First-principles data

At the rev-vdW-DF2 with HSE06 band edges level, Zn on In's site in InAlP2 (P-4m2) (with the pure elements as reservoirs) (remark: not checked against measurements) shows a formation energy with the Fermi level at midgap of -0.10 eV and a defect charge state q (EF at midgap) of -1 e.

At the r2SCAN with HSE06 band edges level, an Ir substitutional on Ga in cubic Ga₃AlP₄ (P4̄3m) (an ordered alloy, with the pure elements as reservoirs) (remark: a lower state may be missing; not checked against measurements) shows a formation energy with the Fermi level at midgap of 2.02 eV and a defect charge state q (EF at midgap) of 0.00 e.